Computed values

When the reaction O-VO(OiPr)2* + H → O-VO(OiPr)(OCMe2)* + H2 (hydrogen abstraction by a radical; following O-H* + VO(OiPr)3 → O-VO(OiPr)2* + iPrOH; the grafted V is bonded to one O of the surface) on α-cristobalite SiO2(101) with 4.9 single silanols per nm² (1.63 nm² cell) is calculated with rev-vdW-DF2//r²SCAN+rVV10 (remark: not checked against measurements), the adsorption energy before reaction (negative if bound) is -0.06 eV, the reaction energy (from the separated reactants to the separated products) is -1.19 eV, the reaction energy (from the separated reactants to the separated products, at the best site found) is -1.16 eV, the reaction energy (from the separated reactants to the adsorbed products, before desorption) is -1.24 eV and the desorption energy of the gaseous product is 0.05 eV.
When the reaction GeH3CH3(g) → GeH2CH3* + H* (dissociative adsorption) at the two atoms of one dimer (bare Ge and bare Ge) on clean Ge(001)-2×1 (2.56 nm² cell) is calculated with HSE06-D3(BJ)//r²SCAN+rVV10 (remark: not checked against measurements), the adsorption energy before reaction (negative if bound) is -0.67 eV and the reaction energy (from the separated reactants to the product) is -1.83 eV.